DFT results

hybrid DFT (HSE06) predicts that a Ti_Zr center in monoclinic O2Zr (P2_1/c, monoclinic) (charge +1, spin 1/2, about C1 symmetry, nucleus: Zr with 7 O at 2.04 to 2.26 Å, 2.26 Å from the atom with the most spin) (remark: hardly checked against measurements for such a metal; a lower, rearranged state exists; the isotropic part lacks core polarization) has an axial hyperfine parameter b of ⁹¹Zr (defined by A∥ = a + 2b) of 0.49 MHz.